Calculated properties

Compound; Symmetry; System; measured; Theory; Energy of formation [eV/atom]
alpha-Zr₂O(PO₄)₂; -; -; -; r2SCAN meta-GGA; -3.1
TaAl2; Pnma; -; -; r2SCAN meta-GGA; -0.3
CaV₂O₄; P2₁/c; -; -; r2SCAN+U; -2.8
KGdCuO₃; C2/m; -; -; r2SCAN+U+rVV10; -2.3
TiNb₂Mo; Fm3̄m; -; -; r2SCAN meta-GGA; 0.0
Zr₁₂Zn₁₂O; F4̄3m; spin-restricted; -; r2SCAN meta-GGA; -0.5
Sc₂Ni₃P₄; Cmce; -; -; r2SCAN meta-GGA; -0.9
HfAu₂Zn; Fm3̄m; -; -; r2SCAN meta-GGA; -0.5
Ti₃GeC₂ MAX phase; -; -; -; r2SCAN+rVV10; -1.0
Mg₂AlCr₃S₈; R3̄m; -; -; r2SCAN meta-GGA; -1.3
spinel ZnSc₂O₄; -; -; -; HSE06 hybrid DFT; -3.1
YCu₂Sb₂; Cmcm; -; -; r2SCAN meta-GGA; -0.5
MgFe₄₈Sn₁₅; Fmm2; -; -; r2SCAN meta-GGA; 0.1
ZrW₁₅C₁₆; Fmm2; -; -; r2SCAN meta-GGA; -0.1
HfGeTe4; Cmc21; -; -; HSE06+D3; -0.6
CaAg5In; Pnma; -; -; r2SCAN meta-GGA; -0.2
MnPdGe; Pnma; -; -; r2SCAN meta-GGA; -0.4
Ag8Hg3Ge4WTe8S8; P1; -; -; r2SCAN+rVV10; -0.1
Sr₃OTe₂; C2/c; -; -; r2SCAN meta-GGA; -2.3
Ga₂O₃; Cc; -; Ga2O3 (C2/m): formation enthalpy -259.9 kcal/mol, or -2.254 eV/atom (298 K); r2SCAN+rVV10; -2.0
CaMgPb; Pnma; -; -; r2SCAN+rVV10; -0.6
CeRuGa₂; Cmcm; -; -; r2SCAN meta-GGA; -0.7
Zr₃Sn₂; P4/mbm; -; -; r2SCAN meta-GGA; -0.6
A15 Nb3Ge; Pm-3n; -; -; r2SCAN meta-GGA; -0.3